Computed values

Q: What does r²SCAN give for Au4Pd2V5 (I4/mmm)?
A: The density is 12.15 g/cm³, the energy above competing phases is 71 meV/atom, the cohesive energy is 4.25 eV/atom and the states at Fermi level is 0.45 per eV per atom.

Q: What does r2SCAN+rVV10 give for WO3 (P-421c)?
A: The density is 7.47 g/cm³, the energy above competing phases is -65 meV/atom and the cohesive energy is 6.54 eV/atom.
In the lab, WO3 (P21/c) shows a density of 7.16 g/cm³ (specific gravity) and a cohesive energy of 2439.8 kJ/mol (atomisation enthalpy at 298 K).